DFT results

Ta4Au [I4/m] by SevenNet-0 (machine-learned potential) (remark: doubtful: it relaxed to a cell whose proportions differ from the given one's by over 8%) → C44 37.30 GPa, VRH Poisson's ratio 0.446, longitudinal wave speed c_L in a polycrystal 3.463 km s⁻¹, aggregate shear-wave velocity V_S 1.081 km s⁻¹, elastic-constant Debye temperature T_D 138.7 K
ScCd2Zn intermetallic [Fm-3m], cell parameters taken from ScAu2Zn by PBEsol → C44 72.22 GPa, VRH Poisson's ratio 0.354
sodium thorium arsenide (Na2ThAs2) [P-3m1] by MACE-MPA-0 (machine-learned potential) → C44 27.83 GPa, VRH Poisson's ratio 0.275, longitudinal wave speed c_L in a polycrystal 3.889 km s⁻¹, aggregate shear-wave velocity V_S 2.167 km s⁻¹, elastic-constant Debye temperature T_D 240.3 K
zinc tungsten nitride (ZnWN2) [P63mc] by MACE-MPA-0 (machine-learned potential) → C44 38.78 GPa, VRH Poisson's ratio 0.348, longitudinal wave speed c_L in a polycrystal 5.689 km s⁻¹, aggregate shear-wave velocity V_S 2.749 km s⁻¹, elastic-constant Debye temperature T_D 417.3 K